First-principles data

| Crystal | Symmetry | System | Functional | Remark | Result |
|---|---|---|---|---|---|
| substitutional Sc on the Mo site in freestanding 2H-MoS2 monolayer | - | - | dielectric-dependent range-separated hybrid r2SCAN | a further charge may be stable | q_max (stable charge states) 1 e; lowest stable charge state -2 e |
| tungstenite (WS2) | P6_3/mmc | As_W | hybrid DFT (HSE06) | a further charge may be stable; this method missed its lab check | highest thermodynamically stable charge state 0.00 e |
| zinc-blende ZnSe | F-43m | Si_Zn | hybrid DFT (HSE06) | a further charge may be stable | highest thermodynamically stable charge state 2 e; minimum stable charge state 0.00 e |
| α-As2Te3 | C2/m | Si on As's site, on the 4i site with 6 Te neighbours at a mean 2.87 Å | r2SCAN+rVV10 with HSE06 band edges | this method missed its lab check | highest thermodynamically stable charge state 1 e; minimum stable charge state -1 e |
| HfO2 | Pca21 | F on O's site, on the 4a site with 3 Hf + 1 O neighbours at a mean 2.21 Å | hybrid DFT (HSE06) | a further charge may be stable; this method missed its lab check | highest thermodynamically stable charge state 1 e; minimum stable charge state -1 e |
| GaInZnO4 | R3m | Pb_Zn | hybrid DFT (HSE06) | a further charge may be stable | highest thermodynamically stable charge state 2 e; minimum stable charge state 0.00 e |
| α-Ga2O3 | R-3c | Si_i | DD-RSH-CAM | a further charge may be stable; a lower state may be missing; this method missed its lab check | highest thermodynamically stable charge state 4 e; minimum stable charge state 0.00 e |
| zinc-blende AlAs | - | Mg_i | hybrid DFT (HSE06) | a further charge may be stable; a lower state may be missing; this method missed its lab check | highest thermodynamically stable charge state 2 e |
| Al7BN8 | Cm | Mg_B, ordered alloy | DD-RSH-CAM | a further charge may be stable; this method missed its lab check | highest thermodynamically stable charge state 0.00 e; minimum stable charge state -1 e |
| zinc-blende InAs | - | Sr_In | r2SCAN+rVV10 with HSE06 band edges | this method missed its lab check | highest thermodynamically stable charge state 0.00 e; minimum stable charge state -1 e |
| 4H-SiC | - | Ag_i | r2SCAN with HSE06 band edges | a lower state may be missing | highest thermodynamically stable charge state 2 e; minimum stable charge state 0.00 e |
| zinc-blende ZnTe | - | Ru_i | hybrid DFT (HSE06) | a lower state may be missing; a charge may not be stable; a further charge may be stable; this method missed its lab check | highest thermodynamically stable charge state 2 e; minimum stable charge state -2 e |
| α-SnO | - | N_i | hybrid DFT (HSE06) | a further charge may be stable; a lower state may be missing; this method missed its lab check | highest thermodynamically stable charge state 0.00 e; minimum stable charge state -1 e |
| HfZrO4 | P21 | La on Hf's site, an ordered alloy | hybrid DFT (HSE06) | not checked against measurements | highest thermodynamically stable charge state 1 e; minimum stable charge state -1 e |
| zinc-blende GaP | - | B_P | DD-RSH-CAM | a further charge may be stable | highest thermodynamically stable charge state 0.00 e; minimum stable charge state -2 e |
| MgO | Fm-3m | Ge_Mg | r2SCAN with HSE06 band edges | a further charge may be stable | highest thermodynamically stable charge state 2 e; minimum stable charge state 0.00 e |
| rutile TiO2 | P4_2/mnm | Al_i | r2SCAN with HSE06 band edges | a lower state may be missing; a further charge may be stable | highest thermodynamically stable charge state 3 e; minimum stable charge state 1 e |
| GeAsSe | Pnna | H_Se | r2SCAN+rVV10 with HSE06 band edges | this method missed its lab check | highest thermodynamically stable charge state 1 e; minimum stable charge state -1 e |
| bixbyite In2O3 | Ia-3 | Be_In, 24d site, 6-fold O coordination, mean distance 2.19 Å | DD-RSH-CAM | this method missed its lab check | highest thermodynamically stable charge state 3 e; minimum stable charge state -1 e |
| CuAu-I Ga0.5Al0.5As | - | Sn_Al, ordered alloy | r2SCAN with HSE06 band edges | this method missed its lab check | highest thermodynamically stable charge state 1 e; minimum stable charge state 0.00 e |
| 2H-WSe2 | - | F_Se | DD-RSH-CAM | this method missed its lab check | highest thermodynamically stable charge state 1 e; minimum stable charge state -1 e |
| cuprite Cu2O | - | Sb_Cu | r2SCAN with HSE06 band edges | - | highest thermodynamically stable charge state 2 e |
| ordered In0.125Al0.875N | Cm | Ta_In, ordered alloy | hybrid DFT (HSE06) | - | highest thermodynamically stable charge state 2 e; minimum stable charge state 0.00 e |
| alpha-Al2O3 | R-3c | B on O's site | r2SCAN with HSE06 band edges | - | highest thermodynamically stable charge state 5 e; minimum stable charge state -3 e |